Computed values

| compound | case | method | remark | change in the mean O 1s − In 3d binding energy difference relative to crystalline In2O3 [eV] | change in the average O 1s − Ga 2p binding energy difference relative to crystalline β-Ga2O3 [eV] | change in the mean O 1s − Zn 2p binding energy difference relative to crystalline ZnO [eV] |
|---|---|---|---|---|---|---|
| a-InGaZnO4 (low density, 5.53 g/cc) | defect-free, melt-quenched sample 3 | LAK ΔSCF on r2SCAN geometries | such values missed their lab check; a learned potential made the glass | 0.19 | -0.19 | -0.36 |